DFT results

Cd2Zn3S4Se (I-4m2) was studied in HSE, where its incompressibility equals 66 GPa.